Compound	Space group	Case	Theory	Calculated width of the largest electronic gap close to EF [eV]	Calculated E_gap (HOMO-LUMO) [eV]
ZrSnS3Se	Imm2	neutral S-on-Se antisite, 24-atom cell	HSE	0.823	0.823